An O atom (bonded to 2 Ga and 1 Zn; 2.62 Å from the defect) at an O vacancy (charge +2; the missing O was bonded to 1 In, 1 Ga and 2 Zn; nearest metals Zn at 1.9 Å, Ga at 2.4 Å, Zn at 2.5 Å, In at 2.6 Å and Ga at 3.4 Å) in InGaZnO₄ in the amorphous state was studied in r2SCAN meta-GGA (remark: such values missed their lab check; a learned potential made the glass; includes a lasting rearrangement of the glass), where its C_Q(¹⁷O) equals 4.06 MHz and its electric-field-gradient (EFG) asymmetry η equals 0.51.
Within r2SCAN meta-GGA, monoclinic (P21/c) HfO2 with Ti on 6.25% of the cation sites (clamped to the polar phase's (111) plane at -3% biaxial strain, in its own lowest orientation, one quasi-random Hf30Ti2O64 cell) (remark: not checked against measurements; the monoclinic phase is strongly distorted) is found to have a relative energy (polar Pca2_1 film = 0) of -44.0 meV per formula unit.
H₂O on 2×1-reconstructed Si₀.₅Ge₀.₅(100) with both atoms of each dimer capped by one Cl (molecular adsorption, coverage 0.82 nm⁻²) was studied in RPBE-D3//r²SCAN+rVV10 (remark: not checked against measurements; one random arrangement of the alloy), where its adsorption energy, negative when adsorption is favourable equals -0.34 eV.
Within r2SCAN meta-GGA, the Si–H complex (Si(Zr)–Hᵢ) in monoclinic ZrO₂ (space group P2₁/c, No. 14) (ground-state configuration in each charge state) (remark: not checked against measurements) is found to have a lowest principal value of the defect elastic dipole, q = +1, Fermi energy at the valence-band maximum (expansion positive) of -2.6 eV, an intermediate principal value of the elastic dipole tensor (positive = expansive) for charge state +1, Fermi level at the VBM of 5.5 eV and a maximum principal elastic dipole, charge +1, E_F − E_VBM = 0 (positive for expansion) of 13.0 eV.
Within DFT (PBEsol), cation–anion co-doped tetragonal HfO₂ (P42/nmc) with Al on 12.5% of cation sites and F on 6.25% of anion sites (zero stress, one Hf₂₈Al₄O₆₀F₄ special quasirandom structure (SQS)) (remark: not checked against measurements; the tetragonal cell is distorted, and is tetragonal only on average) is found to have a smallest of the three pseudocubic lattice parameters of 5.004 angstrom, an intermediate pseudocubic lattice constant of 5.036 angstrom and a longest pseudocubic lattice constant of 5.190 angstrom.
Within HSE06 (partly with r²SCAN force constants) + T-matrix and Boltzmann transport, N replacing O in Mg1 O1 (charge state -1, free-carrier scattering neglected, defect concentration 1 × 10²⁰ cm⁻³) (remark: the same calculation in r2SCAN missed its lab check on dopants that give free carriers) is found to have an average mass-only phonon-defect scattering rate at 2 THz of 0.00056 ns⁻¹, an average mass-only phonon-defect scattering rate at 3 THz of 0.0027 ns⁻¹, an average mass-only phonon-defect scattering rate at 4 THz of 0.0079 ns⁻¹, an average mass-only phonon-defect scattering rate at 6 THz of 0.033 ns⁻¹, an average mass-only phonon-defect scattering rate at 8 THz of 0.050 ns⁻¹ and an average mass-only phonon-defect scattering rate at 12 THz of 3.4 ns⁻¹.
The reaction O-H* + AlMe2(OiPr) → O-AlMe2* + iPrOH (first ligand exchange) on hydroxylated α-Al2O3(0001), with 15.3 bridging OH per nm² (1.37 nm² cell) was studied in rev-vdW-DF2//r²SCAN+rVV10 (remark: r2SCAN+rVV10 missed its lab check on barriers), where its activation energy from the adsorbed state equals 0.54 eV, its transition state energy E_TS referenced to the non-interacting reactants equals -1.50 eV, its ΔE‡_rev (adsorbed products → TS) equals 0.32 eV and its overall barrier height including desorption, max(E_j − E_i) over all states i and later states j equals 1.50 eV.
Within r2SCAN meta-GGA, the H interstitial at the Σ5 (310)[001] symmetric tilt GB of CsCl-structured NiAl (solute coverage 3.86 atoms/nm²) is found to have a minimum H-Ni distance of 1.66 angstrom and a grain boundary expansion relative to the clean boundary, measured along the boundary normal of 0.07 angstrom.